{"compound": "amorphous In-Ga-Zn oxide (In:Ga:Zn = 4:1:1)", "system": "O atom (bonded to 3 In and 1 Zn at 2.06 to 2.33 Å), defect-free, quenched sample 2", "method": "r2SCAN with semicore states", "remark": "such values missed their lab check; a learned potential made the glass", "¹⁷O quadrupolar coupling constant C_Q [MHz]": 2.46}